Compound  Space group  Method  Volume [Å³ per atom]
intermetallic Zr₃TaMn₈  Cm  r²SCAN  16.0
MgIr2B2  I4/mmm  r²SCAN  11.9
La₂PtCuAs₂O₂  P4̄m2  r²SCAN  18.4
intermetallic Sc₃Ag₂Ga₃  Cmcm  r²SCAN  19.0
scandium bromide (ScBr₄)  C2/m  r²SCAN+rVV10  35.7
KLiPuS3  Cmcm  r²SCAN  24.4
ClO2F  Cc  r²SCAN+rVV10  15.3
tantalum gallium aluminum boride (Ta₄GaAlB₂)  P6̄m2  r²SCAN  14.9
ordered spinel Li₂MgMn₃O₈  -  r²SCAN+U  9.8
intermetallic CoNi₆Al  P4/mmm  r²SCAN  10.8
intermetallic Ba₂Mg₁₂Au₇  P6̄  r²SCAN  22.3
Y₁₀Si₆B  P3̄1m  r²SCAN  23.8
intermetallic YPdGa₄  Cmcm  r²SCAN  18.0
C13H7F4N  Pc  r²SCAN+rVV10  10.0
barium magnesium fluoride (Ba₂Mg₇F₁₈)  P1̄  r²SCAN  12.2
lithium cerium copper fluoride (Li₄CeCu₃F₁₂)  Im3̄  r²SCAN+U  10.2